First-principles data

DFT (r2SCAN) predicts that Ag₅BiO₅ [#12] has a cell volume per atom of 14.6 Å3/atom.
DFT (PBEsol) predicts that Fe₅PtCoNi₃ [#99] (+0.8% isotropic strain within the (001) plane) has a lattice strain perpendicular to the (001) planes of -1.013 %.